* second intermediate in the aqueous cleavage of the Si-O bond of SiF3-OZr(OH)3 (a cluster model of a silicate of Zr) by H3PO4, 3 further explicit waters, etchant at 1 mol/L, associative path; at this point: adduct: B3LYP-D4/C-PCM distance between the central Si and the leaving O 1.799 Å
* protolytic elimination of HBr from SiBr(OH)3 + H2O to form Si(OH)4 in the gas phase: ωB97X-D3(BJ) length of the newly formed Si–O bond in the first product 1.64 Å, Mayer bond order between the newly bonded Si and O atoms in the first product 1.25, q_Si (Hirshfeld, product 1) 0.57 e, r(H–Br) for the bond formed in the second product 1.42 Å, BO_Mayer(H–Br) of the new bond in product 2 0.99
* second transition state in the aqueous cleavage of the Si-O bond of Si(OH)3-OSi(NH2)3 (a cluster model of silicon oxynitride) by water (helped by H3PO4), 3 further explicit waters, etchant at 1 mol/L, associative path; at this point: 2 H transfers: B3LYP-D4/C-PCM distance between the central Si and the leaving O 1.907 Å, absolute value of the imaginary frequency 523 cm⁻¹
* second transition state in the aqueous cleavage of the Si-O bond of Si(OH)3-OH by water (helped by NH4⁺), 3 further explicit waters, etchant at 1 mol/L, associative path; at this point: Si-O breaks and H transfer: B3LYP-D4/C-PCM distance between the central Si and the leaving O 1.895 Å, absolute value of the imaginary frequency 512 cm⁻¹